Ag2HgGeSe4 (I-42m, no. 121) was studied in r2SCAN+rVV10, where its average volume per atom equals 26.1 Å³/atom. Within DFT-r2SCAN, Th3SiBi2 (P-3m1) is found to have an average volume per atom of 32.0 Å³/atom. Ca5V3O12 (Pnma, no. 62) was studied in DFT-r2SCAN, where its average volume per atom equals 14.0 Å³/atom. Within r2SCANh, Ni4TiGeO8 (F-43m, no. 216) is found to have an average volume per atom of 10.1 Å³/atom.